DFT results

When MoTi3Si2 [P-3m1] is calculated with vdW-DF-cx, the enthalpy of formation is -0.61 eV/atom.
When Ba2SrSiCl2 [Immm] is calculated with DFT (LDA), the density of states within about 0.2 eV of the Fermi energy is 0.331 states/eV per atom.
We ran DFT (r2SCAN) on Ga3PAs2 [Imm2] and found that its volumetric mass density is 4.937 g cm⁻³, its ⟨d_NN⟩ is 2.393 Å, its lattice parameter along the a axis is 3.957 Å, its b-axis length is 11.86 Å, its unit-cell edge length c is 5.590 Å and its mean distance between the gallium site and the 4 closest atoms is 2.422 Å.
When AlCuAu [P3m1] is calculated with MACE-MPA-0 (machine-learned potential), the volume is 15.0 Å3/atom.
When ZrTi3S8 [R-3m] (at 3 GPa) is calculated with DFT (r2SCAN), the lattice parameter along the a axis is 6.848 Å, the unit-cell edge length c is 17.45 Å, the volumetric mass density is 3.454 g cm⁻³, the ⟨d_NN⟩ is 2.427 Å, the distance from zirconium to the closest atom in its first coordination shell is 2.528 Å and the distance from zirconium to the furthest atom in its first coordination sphere is 2.528 Å.
We ran r2SCAN+D3(BJ) on TiHf2Se4Te2 [C2/m] and found that its enthalpy of formation is -1.26 eV/atom.
When CuAgHf2 [P4/mmm] is calculated with WC, the density of states within about 0.2 eV of the Fermi energy is 1.044 states/eV per atom and the mean Fermi speed is 4.168 10⁵ m/s.
When ordered Hf0.5Ti0.5O2 [I4_1md] (+3.6% [001] uniaxial strain) is calculated with rev-vdW-DF2, the volume is 11.7 Å3/atom.
We ran DFT-PBEsol on FeK2GeTe4 [I-42m] (uniaxial strain ∥ [001]: +1%, transverse dimensions constant) (remark: without LO-TO splitting) and found that its top zone-centre optical mode is 241 1/cm.
When TiTa2HfN2 [Pm] is calculated with DFT (r2SCAN), the electrical resistivity at 300 K is 29.3 μΩ·cm.
When W5MoNb4Al2 [Cm] is calculated with HSEsol, the density of states within about 0.4 eV of the Fermi energy is 0.533 states/eV per atom and the enthalpy of mixing ΔH_mix from the Cmmm end members AlNb2Mo3 and AlNb2W3 is 5.561 meV/atom.
When SrPbCd2O2S2 [P3m1] is calculated with rVV10, the isotropic shear modulus μ (Hill approximation) is 22.38 GPa, the Young's modulus (Voigt–Reuss–Hill average) is 59.94 GPa, the elastic stiffness c11 is 95.85 GPa, the elastic stiffness c12 is 49.01 GPa and the elastic stiffness c13 is 46.11 GPa.
We ran DFT (LDA) on ZnSr2S2F2 [P-4m2] (remark: without LO-TO splitting) and found that its top zone-centre optical mode is 369 1/cm.
We ran DFT-PBEsol on TaSb2 [P4/nmm] (on the lattice of HfSb2) and found that its ρ × λ parallel to the c axis is 29.96 10⁻¹⁶ Ω m².
When SnCa4P [P4/mmm] is calculated with DFT (LDA), the enthalpy of formation is -0.82 eV/atom.
We ran PET-OMat-S (machine-learned potential) on Sn2Si3C4Ge [R3m] (at 6 GPa) and found that its volume is 14.1 Å3/atom.
We ran DFT (r2SCAN) on PbSi3 [P3m1] (lattice parameters set to SnSi3 values) and found that its ⟨d_NN⟩ is 2.408 Å and its mean distance between the lead site and the 4 closest atoms is 2.574 Å.
When TiBaAs2O8 [P-3m1] is calculated with hybrid DFT (HSE06), the volume is 15.4 Å3/atom.
We ran DFT (r2SCAN) on rhombohedral AlBiO3 [R3c] and found that its lowest zone-center optical phonon frequency (negative if imaginary) is 76.87 1/cm, its direction-averaged optical dielectric constant is 5.428, its n_∞ (orientational average) is 2.330 and its birefringence (n_e − n_o) is -0.062.
We ran DFT (r2SCAN) on Al3B4N7 [R3m] and found that its average electron effective mass is 0.42 m₀.
When Ga2Ti6C [P-62m] is calculated with DFT (r2SCAN), the phonon-limited basal-plane resistivity at 300 K is 135.3 μΩ·cm, the e-ph resistivity at 300 K (I ∥ c) is 16.64 μΩ·cm, the λ is 0.316 and the 300 K electron mean free path is 3.846 nm.
When RbCaIrH6 [F-43m] is calculated with N12 (remark: doubtful), the orientationally averaged effective hole mass (harmonic average) is 9.200 m₀.
We ran DFT (r2SCAN) on CaWS4 [I41/a] and found that its volumetric mass density is 3.993 g cm⁻³, its ⟨d_NN⟩ is 2.324 Å, its lattice parameter along the a axis is 6.227 Å, its unit-cell edge length c is 15.11 Å and its average distance from the S site to its first coordination shell is 2.198 Å.
We ran optB88-vdW on Al2Ga2InSb5 [R3m] (remark: doubtful: the gap is so narrow that the bands may be crossed or inverted) and found that its computed direct gap E_g,dir is 0.023 eV.